First-principles data

DFT-HSE06 gives MgTlSbCl6 (space group P312, trigonal) a formation enthalpy of -1.3 eV atom⁻¹.
AM05 gives ScTiCo4 (space group F-43m, cubic) (remark: doubtful: it includes the strain energy of another functional's geometry) a formation enthalpy of -0.3 eV atom⁻¹.
DFT-r2SCAN predicts that CaCuAg (space group Imma, orthorhombic) has a formation enthalpy of -0.1 eV atom⁻¹.
DFT (LDA) predicts that chalcopyrite CuInTe2 has a formation enthalpy of -0.2 eV atom⁻¹. In experiments on it, the formation enthalpy is -107.1 kJ/mol, or -0.2775 eV/atom.
DFT-r2SCAN predicts that Ag2CdSnTe4 (space group I-42m, tetragonal) has a formation enthalpy of -0.3 eV atom⁻¹.
r2SCAN+D3(BJ) gives Sn2S3Se (space group C2/m, monoclinic) a formation enthalpy of -0.6 eV atom⁻¹.
BEEF-vdW predicts that PtAsS (space group Pmn2_1, orthorhombic) has a formation enthalpy of -0.3 eV atom⁻¹.
PBEsol+SOC predicts that IrLiIn2 (space group Fm-3m, cubic) has a formation enthalpy of -0.3 eV atom⁻¹.
AM05 gives Ge3Sn11 (space group R3m, rhombohedral) (remark: doubtful: it includes the strain energy of another functional's geometry) a formation enthalpy of 0.0 eV atom⁻¹.
rSCAN gives Ru2CuAl3 (space group Cmmm, orthorhombic) (remark: doubtful: it includes the strain energy of another functional's geometry) a formation enthalpy of -0.7 eV atom⁻¹.
AM05 gives BaCdGa3 (space group I-4m2, tetragonal) a formation enthalpy of -0.4 eV atom⁻¹.
r2SCAN+D3(BJ) predicts that Ba2MgBi2 (space group Cmc2_1, orthorhombic) has a formation enthalpy of -1.0 eV atom⁻¹.